Calculated properties

1. bare (110)-oriented GaAs substrate, etch step *AsH + HBr(g) → Br (on 1 Ga) + *AsH-H (HBr splitting its H-Br bond; once the site has reacted with 1 HBr), 1.35 nm² cell: r2SCAN+rVV10 equilibrium length of the product's new As-H bond 1.52 Å